How well do first-principles methods describe Gd3CuSiS7 (P63)?

### Lattice constant c
| source | value | notes |
|---|---|---|
| PBE+U | 5.734 Å | calculated |
| lab | 5.67 Å | hexagonal |

### Lattice constant a
| source | value | notes |
|---|---|---|
| PBE+U | 10.02 Å | calculated |
| lab | 9.93 Å | hexagonal |
| lab | 9.946 Å | hexagonal |